Simulation summary

C (Fd-3m), Si on C's site next to a vacancy of C, charge -1, spin 1/2, about C2h symmetry, nucleus: C with 4 C at 1.54 to 1.56 Å, 2.49 Å from the atom with the most spin, mean of 4 alike by HSE06 → principal ¹³C hyperfine value (smallest in size) 4.60 MHz, principal ¹³C hyperfine value (middle in size) 4.72 MHz, principal ¹³C hyperfine value (largest in size) 9.38 MHz, core-polarization part of the isotropic ¹³C hyperfine coupling -1.59 MHz
4H-SiC, Si antisite on the C site complexed with a Si antisite on the C site, 4H polytype, charge +1, spin 1/2, on the hexagonal site of C and the hexagonal site of C, about Cs symmetry, nucleus: C with 4 Si at 1.81 to 1.92 Å, 3.21 Å from the atom with the most spin by HSE06 → principal ¹³C hyperfine value (smallest in size) -1.38 MHz, principal ¹³C hyperfine value (middle in size) -1.90 MHz, principal ¹³C hyperfine value (largest in size) 6.41 MHz, core-polarization part of the isotropic ¹³C hyperfine coupling -2.56 MHz